{"formula": "monoclinic NaLiH6Si4O12", "sg": "Cc, #9", "xc": "LDA", "remark": "doubtful: it includes the strain energy of another functional's geometry", "enthalpy of mixing ΔH_mix from the Fdd2 end members NaH3Si2O6 and LiH3Si2O6 [meV atom⁻¹]": 0.168}